| crystal | system | theory | remark | result |
|---|---|---|---|---|
| amorphous indium gallium zinc oxide (In:Ga:Zn = 2:3:1 in atomic ratio) with interstitial oxygen | EF at the CBM, referenced to ½O2 | HISS | a learned potential made the glass; not checked against measurements, and a related check on crystals missed | standard deviation of the formation energy over sites, charge state 0 0.25 eV; standard deviation of the formation energy over sites, charge state -2 0.41 eV |
| amorphous indium gallium zinc oxide (In:Ga:Zn = 10:1:1 in atomic ratio) with interstitial oxygen | EF at the CBM, referenced to ½O2 | HSE06 (relaxed in HSE06) | a learned potential made the glass; not checked against measurements, and a related check on crystals missed | standard deviation of the formation energy over sites, charge state 0 0.18 eV; standard deviation of the formation energy over sites, charge state -1 0.35 eV; standard deviation of the formation energy over sites, charge state -2 0.36 eV |
| amorphous InGaZnO4 (quenching rate = 270 K/ps) with one O atom replaced by Cl | Fermi energy set to the CBM, with respect to ½Cl2 and ½O2 | HISS | a learned potential made the glass; not checked against measurements; some of its traps are shallow in r2SCAN, and may ionise in a larger cell | standard deviation of the formation energy over sites, charge state -1 0.99 eV |
| interstitial Cl in amorphous Ga2O3 | Fermi level at the conduction band minimum, against ½Cl2 | HISS | a learned potential made the glass; not checked against measurements | standard deviation of the formation energy over sites, charge state -1 0.29 eV |
| F on O's site in amorphous In-Ga oxide (In:Ga = 3:1) | Fermi level at the conduction band minimum, against ½F2 and ½O2 | HISS | a learned potential made the glass; not checked against measurements; some sites trap no further electrons | standard deviation of the formation energy over sites, charge state +1 0.43 eV |
| O-site vacancy in amorphous quaternary In–Ga–Zn–O, In:Ga:Zn = 2:1:1 | EF at the CBM, referenced to ½O2 | r²SCAN | a learned potential made the glass; not checked against measurements; some of its traps are shallow in r2SCAN, and may ionise in a larger cell | standard deviation of the formation energy over sites, charge state 0 0.40 eV |
| F_O defect in a-In-Ga-Zn-O with a cation ratio of In:Ga:Zn = 2:2:1 | Fermi energy set to the CBM, with respect to ½F2 and ½O2 | DD-PBE0 | a learned potential made the glass; not checked against measurements; some sites trap no further electrons | standard deviation of the formation energy over sites, charge state +1 0.26 eV |
| one H trapped in an O vacancy in amorphous In2O3 | Fermi energy set to the CBM, with respect to ½O2 and ½H2 | r²SCAN | a learned potential made the glass; not checked against measurements; only 7 of 21 sites gave a value; some of its traps are shallow in r2SCAN, and may ionise in a larger cell | standard deviation of the formation energy over sites, charge state -1 0.46 eV |
| chlorine incorporated in place of oxygen in an amorphous In-Ga-O network (In-to-Ga ratio of 1 to 2) | Fermi energy set to the CBM, with respect to ½Cl2 and ½O2 | HSE06 (relaxed in HSE06) | a learned potential made the glass; not checked against measurements | standard deviation of the formation energy over sites, charge state +1 0.70 eV |
| amorphous indium gallium zinc oxide (In:Ga:Zn = 1:2:1 in atomic ratio) with interstitial hydrogen | EF at the CBM, referenced to ½H2 | HSE06 | a learned potential made the glass; not checked against measurements | standard deviation of the formation energy over sites, charge state +1 0.27 eV; site-to-site standard deviation of the defect formation energy (q = -1, hydride only for q = -1) 0.38 eV |
| interstitial F in amorphous In-Zn-O with an In/Zn atomic ratio of 1/2 | EF at the CBM, referenced to ½F2 | HSE06 (relaxed in HSE06) | a learned potential made the glass; not checked against measurements | standard deviation of the formation energy over sites, charge state -1 0.24 eV |
| N_O defect in a-In-Ga-Zn-O with a cation ratio of In:Ga:Zn = 3:1:1 | Fermi energy set to the CBM, with respect to ½N2 and ½O2 | DD-PBE0 | a learned potential made the glass; not checked against measurements, and a related check on crystals missed | standard deviation of the formation energy over sites, charge state +1 0.50 eV; standard deviation of the formation energy over sites, charge state -1 0.23 eV |
| Cl_O defect in a-In-Ga-Zn-O with a cation ratio of In:Ga:Zn = 1:1:2 | Fermi energy set to the CBM, with respect to ½Cl2 and ½O2 | HSE06 (relaxed in HSE06) | a learned potential made the glass; not checked against measurements; some of its traps are shallow in r2SCAN, and may ionise in a larger cell | standard deviation of the formation energy over sites, charge state -1 1.18 eV |
| an O vacancy in amorphous In-Zn oxide (In:Zn = 2:1) | Fermi level at the conduction band minimum, against ½O2 | HISS | a learned potential made the glass; not checked against measurements | standard deviation of the formation energy over sites, charge state +2 0.53 eV |
| chlorine incorporated in place of oxygen in an amorphous In-Ga-O network (In-to-Ga ratio of 1 to 1) | Fermi energy set to the CBM, with respect to ½Cl2 and ½O2 | r²SCAN | a learned potential made the glass; not checked against measurements; some of its traps are shallow in r2SCAN, and may ionise in a larger cell | standard deviation of the formation energy over sites, charge state -1 0.51 eV |
| interstitial H in amorphous Ga-Zn-O with an Ga/Zn atomic ratio of 1/5 | EF at the CBM, referenced to ½H2 | r²SCAN | a learned potential made the glass; not checked against measurements; some of its traps are shallow in r2SCAN, and may ionise in a larger cell | standard deviation of the formation energy over sites, charge state -1 0.27 eV |